DFT results

YFe2AsN (Cmcm)
functional: r2SCAN + SOC
magnetic anisotropy constant: 0.62 MJ/m³
magnetic anisotropy energy: 0.14 meV per magnetic atom

Mo3Mn3Si2 (R32)
functional: r2SCAN + SOC
orbital moments (spins along [1 0.50 0.41], Mo): 0.005 μB
orbital moments (spins along [1 0.50 0.41], Mn): 0.018 μB
orbital moments (spins along [−0.85 −0.42 1], Mo): 0.001 μB
orbital moments (spins along [−0.85 −0.42 1], Mn): 0.017 μB

TiVMn2 (P4/mmm)
functional: r2SCAN + SOC
orbital moments (spins along c, Mn): 0.010 μB
orbital moments (spins along a, Ti): -0.014 μB
orbital moments (spins along a, Mn): 0.010 μB

SrScRuO6 (P312)
functional: HSE06
sizes of the largest moments within atomic spheres (Ru): 0.67 μB
sizes of the largest moments within atomic spheres (O): 0.11 μB

Ca6Ga2NF (Fm-3m)
functional: r2SCAN
universal anisotropy index: 1.0

Ti3Se4 (P63/m)
functional: r2SCAN + SOC
magnetic anisotropy constant: 0.0053 MJ/m³
magnetic anisotropy energy: 0.0025 meV per magnetic atom

Cmcm ZrSi2(010) on Pna21 MgGeN2(100)
functional: r2SCAN+rVV10
remark: this method failed a lab check: work of separation
work of separation: 2.26 J/m²

LaBiS3 (P21/m)
functional: HSE06 + SOC
undoped conductivity over relaxation time (600 K): 1.7e-05 ×10¹⁸ per Ω m s

BaCaAu2In (I-4m2), 197Au nuclear gamma resonance (NGR) spectrum
functional: r2SCAN
quadrupole splitting (Au): 3.85 mm/s
field gradient Vzz (Au): 34.8 ×10²¹ V/m²
field gradient's asymmetry (Au): 0.52

Cu2CdSiTeS3 (Cm)
functional: r2SCAN
rms displacement at 298 K (Si, a): 0.087 Å
rms displacement at 298 K (Si, b): 0.090 Å
rms displacement at 298 K (Si, c): 0.087 Å
rms displacement at 298 K (Te, a): 0.096 Å
rms displacement at 298 K (Te, b): 0.102 Å
rms displacement at 298 K (Te, c): 0.108 Å

Tl2GeSe3 (P-1), Se-on-Tl antisite (Se_{Tl}), lattice site 2i, frac. coords [0.11, 0.44, 0.33]
functional: DD-RSH-CAM
transition level above valence band (+1/-1): 0.83 eV
transition level below conduction band (+1/-1): 0.91 eV

MnPd3 (Fm-3m)
functional: r2SCAN + SOC
orbital moments (spins along [1 1 −1], Mn): 0.015 μB
orbital moments (spins along [1 −1 0], Mn): 0.017 μB

Bi6SiTe10 (R-3m)
functional: r2SCAN+rVV10
remark: has imaginary modes; without LO-TO splitting
top optical phonon: 221 cm⁻¹

TlCr3S5 (C2/m)
functional: r2SCAN
mean field temperature: 247 K
Curie Weiss temperature: 4.8 K
magnon bandwidth: 65 meV
measured: TlCr3S5 (phase not stated): Curie-Weiss temperature = -259 K (powder, magnetic susceptibility)

ZrTiCo (Imma)
functional: r2SCAN + SOC
magnetic anisotropy constant: 0.011 MJ/m³
magnetic anisotropy energy: 0.0033 meV per magnetic atom

Ca2NiAuN (P4/mmm)
functional: r2SCAN
field gradient Vzz (Au): -10.5 ×10²¹ V/m²
field gradient's asymmetry (Au): 0.00
quadrupole coupling size (Au): 139 MHz
highest NQR line (Au): 69.5 MHz

Co2Ni5Ir2 (P-1)
functional: r2SCAN + SOC
orbital moments (spins along [1 −0.08 −0.92], Co): 0.093 μB
orbital moments (spins along [1 −0.08 −0.92], Ir): 0.053 μB
orbital moments (spins along [1 −0.28 0.57], Co): 0.099 μB
orbital moments (spins along [1 −0.28 0.57], Ir): 0.082 μB

Ba2Pt4Zn5 (Fmmm)
functional: r2SCAN
field gradient Vzz (Pt): -12.6 ×10²¹ V/m²
field gradient's asymmetry (Pt): 0.42

R-3 ZnTiO3(0001) on R-3m Bi2GeTe4(0001)
functional: r2SCAN+rVV10 with HSE06 band edges
remark: this method missed its lab check
conduction offset (film less substrate): 3.17 eV

Cs2Hg2F7 (P-1)
functional: r2SCAN
field gradient Vzz (Hg): -19.9 ×10²¹ V/m²
field gradient's asymmetry (Hg): 0.22

Cs3Np2O7 (P21/m)
functional: r2SCAN
nearest neighbours (Np–O): 1.89 Å
nearest neighbours (Cs–O): 3.11 Å

BaLaAuTe3 (P21/m), 197Au nuclear gamma resonance (NGR) spectrum
functional: r2SCAN+rVV10
quadrupole splitting (Au): 0.81 mm/s
field gradient Vzz (Au): 7.56 ×10²¹ V/m²
field gradient's asymmetry (Au): 0.20

KNaTeO3·3H2O (P31c), 300 K
functional: r2SCAN
lattice thermal diffusivity: 0.57 mm²/s
heat capacity weighted anharmonic linewidth percent of frequency: 5.3

La2Ir3AuGa4 (P-4m2)
functional: r2SCAN
field gradient Vzz (Au): 12.6 ×10²¹ V/m²
field gradient's asymmetry (Au): 0.00

Ca2Sb2S5 (P21/c)
functional: HSE06 + SOC
undoped Seebeck coefficient with scattering by density of states (900 K): -202 μV/K

MnFe2PtN (P4/mmm)
functional: r2SCAN + SOC
orbital moments (spins along c, Mn): 0.032 μB
orbital moments (spins along c, Fe): 0.068 μB
orbital moments (spins along a, Mn): 0.022 μB
orbital moments (spins along a, Fe): 0.081 μB

half-Heusler DyNiBi, H interstitial (H_{i})
functional: HSE06
remark: 4f levels left out
transition level above valence band (+1/-1): 0.13 eV
transition level below conduction band (+1/-1): 0.18 eV

CuVO4 (Imma), at 600 K
functional: r2SCAN+rVV10
lattice thermal conductivity: 4.2 W/(m K)
isotopically pure lattice thermal conductivity: 4.2 W/(m K)
lattice thermal conductivity in 100 nm grains: 3.9 W/(m K)
lattice thermal diffusivity: 1.2 mm²/s
heat capacity weighted anharmonic linewidth percent of frequency: 7.7
cubic forces at classical thermal displacements percent of harmonic: 22

AuInZrTe3 (Cmcm), 197Au nuclear gamma resonance (NGR) spectrum
functional: r2SCAN+rVV10
quadrupole splitting (Au): 0.36 mm/s
field gradient Vzz (Au): 3.31 ×10²¹ V/m²
field gradient's asymmetry (Au): 0.44

C10H16Eu2Mo4N2O22 (P1)
functional: r2SCAN+U+rVV10
nearest neighbours (H–O): 0.97 Å
nearest neighbours (H–C): 1.09 Å
nearest neighbours (C–O): 1.23 Å
nearest neighbours (N–C): 1.48 Å
nearest neighbours (Mo–O): 1.70 Å
nearest neighbours (Eu–O): 2.29 Å

Ag3AuSe2 (I4132), Mn-on-Ag substitution (Mn_{Ag}), optimal growth conditions for forming the defect
functional: r2SCAN with HSE06 band edges
remark: further charges may be stable
formation energy with Fermi level in mid gap: 0.40 eV

Sr2BiIn3O8 (R3m)
functional: r2SCAN
hole polaron mass: 3.6 m_e